DFT results

- tetragonal Nb₉Bi (P4/nmm): DFT-r2SCAN density 8.93 g/cm³, energy above competing phases 22 meV/atom, cohesive energy 6.02 eV/atom, states at Fermi level 1.27 per eV per atom
- rhombohedral K₃TaSeS₃ (R3c): r²SCAN+rVV10 shear modulus 8 GPa, Young's modulus 21 GPa
- monoclinic NaAlSn₅ (P2₁): r²SCAN+rVV10 lattice thermal conductivity along a at 300 K by the Boltzmann equation in r2SCAN 1.42 W/(m K), lattice thermal conductivity along b at 300 K by the Boltzmann equation in r2SCAN 1.37 W/(m K), lattice thermal conductivity along c at 300 K by the Boltzmann equation in r2SCAN 1.31 W/(m K), free path beyond which half of the heat is carried at 300 K by the Boltzmann equation in r2SCAN 82.4 nm, mean lattice thermal conductivity with one isotope of each element at 300 K by the Boltzmann equation in r2SCAN 1.34 W/(m K), share of the heat-carrying phonons' scattering that is by four-phonon collisions at 300 K by the Boltzmann equation in r2SCAN 11.1 %
- Cs4GaAlBi4 (Pnma), temperature: 300: DFT-r2SCAN lattice thermal conductivity in its best direction at 300 K by the Boltzmann equation in r2SCAN 0.26 W/(m K), mean lattice thermal conductivity with one isotope of each element at 300 K by the Boltzmann equation in r2SCAN 0.23 W/(m K), share of the heat-carrying phonons' scattering that is by four-phonon collisions at 300 K by the Boltzmann equation in r2SCAN 10.9 %, free path beyond which half of the heat is carried at 300 K by the Boltzmann equation in r2SCAN 14.5 nm, lattice thermal conductivity along a at 300 K by the Boltzmann equation in r2SCAN 0.24 W/(m K), lattice thermal conductivity along b at 300 K by the Boltzmann equation in r2SCAN 0.26 W/(m K)
- (1 2 1)-oriented orthorhombic CuPd₃O₄ surface (Pmna): r²SCAN+rVV10 work function 5.3 eV
- HfTi2TaN4 (I4/mmm): DFT-r2SCAN density 10.23 g/cm³, energy above competing phases 98 meV/atom, cohesive energy 7.05 eV/atom, states at Fermi level 0.42 per eV per atom
- tetragonal Ta₉Ir₈AuIn₂Sn₇ (I4̄m2): DFT-r2SCAN density 13.65 g/cm³, energy above competing phases 52 meV/atom, cohesive energy 6.44 eV/atom
- La7Pt3 (P63mc), (10-10) surface: DFT-r2SCAN surface energy 0.8 J/m2
- tetragonal Fe₂Ni (I4/mmm): DFT-r2SCAN magnetic moment 2.2 μB/atom
- hexagonal TiTa₅B₁₂ (P6/mmm): DFT-r2SCAN bulk modulus 309 GPa
- rhombohedral Sc₄Ti₃O₁₂ (R3m): DFT-r2SCAN density 3.76 g/cm³, energy above competing phases 126 meV/atom, cohesive energy 6.85 eV/atom
- LiCaPO4 (P63): r²SCAN, of the electrons alone, at long wavelengths birefringence 0.010, refractive index 1.634
- LiMgGa2 (P42/mnm): DFT-r2SCAN formation energy -0.1 eV/atom
- PtGeO4 (P2/m): DFT-r2SCAN mean linear thermal expansion at 300 K in the full quasi-harmonic approximation by r2SCAN 5.1 10⁻⁶/K, share of the positive part of the expansion at 300 K that modes with a negative Grüneisen parameter cancel, by r2SCAN 0.00 %, ratio of the lattice thermal conductivity to the linear expansion at 300 K in r2SCAN 6.41 MW/m
- monoclinic Li₂NiSnO₄ (P2/m), temperature: 300, grain: 20: Boltzmann equation in r²SCAN mean width of the phonons, as a share of their frequency, at 300 K by the Boltzmann equation in r2SCAN 9.73 %
- orthorhombic TiV₃Mn₆Fe₈Si₆ (Pmmm): DFT-r2SCAN formation energy -0.3 eV/atom